Simulation summary

HSE06@PBE gives an isolated sheet of brucite H$_2$MgO$_2$ [P-3m1, trigonal] (2 layers) an electron affinity χ of 0.8 eV.